DFT results

Q: What does rev-vdW-DF2 give for ZnAs2Cl2 in R-3m?
A: The formation energy is -0.73 eV per atom.

Task: estimate the r2SCAN result for the (100) facet of Lu₂Y₂C₃ (lutetium yttrium carbide) in I2₁3.
Answer: work function 2.85 eV

Task: estimate the the Bethe-Salpeter equation (on r²SCAN's bands) result for barium metaniobate in Pbam.
Answer: binding energy of the lowest singlet exciton by the Bethe-Salpeter equation 0.570 eV, height of the first bright exciton above the lowest singlet 0.000 meV, separation of the lowest singlet from the first that isn't dark 0.000 meV, total oscillator strength of the first bright exciton 0.34 per nm³, best-polarised oscillator strength of the first bright exciton 1.0 per nm³ and height of the lowest singlet exciton above the lowest triplet 31.7 meV

Q: What does r2SCAN give for intermetallic FeNi₈ in I4/mmm?
A: The formation energy is -0.06 eV per atom.

Q: What does Boltzmann equation in r²SCAN+U give for HgNiO₂ (mercury nickel oxide) in R3̄m (temperature: 300, grain: 50) (remark: without scattering by spins)?
A: The mean lattice thermal conductivity at 300 K by the Boltzmann equation in r2SCAN+U is 21.39 W/(m K), the lattice thermal conductivity in its worst direction at 300 K by the Boltzmann equation in r2SCAN+U is 17.26 W/(m K), the ratio of the best direction's lattice thermal conductivity to the worst's at 300 K by the Boltzmann equation in r2SCAN+U is 1.72 and the mean lattice thermal conductivity in r2SCAN+U at 300 K in grains of 50 nm is 10.1 W/(m K).

Task: estimate the r²SCAN+rVV10 result for the (110) surface of In5Pb2Te2 in P4/nmm.
Answer: surface energy 0.43 J/m²

Task: estimate the Boltzmann equation in the hybrid HSE06 result for Cs2I4O11 in P1 (temperature: 300).
Answer: mean width of the phonons, as a share of their frequency, at 300 K by the Boltzmann equation in HSE06 25.10 %

Task: estimate the r²SCANh result for KCuS₂ (potassium copper sulfide) in Cmcm.
Answer: theoretical band gap 1.56 eV

Task: estimate the r²SCAN+rVV10 result for Lu₂ZrS₅ (lutetium zirconium sulfide) in C2/m.
Answer: formation energy -2.10 eV per atom

Task: estimate the r2SCAN result for MgCuSn in F-43m.
Answer: phonon-limited resistivity at 300 K 5.8 μΩ cm

Task: estimate the r2SCAN result for the (102) facet of intermetallic Ta₃Re in P4/mmm.
Answer: surface energy 2.98 J/m²

Task: estimate the r2SCAN result for the (012) facet of ordered TiGe₀.₂₅Si₀.₇₅ in P2₁/m.
Answer: surface energy 1.74 J/m²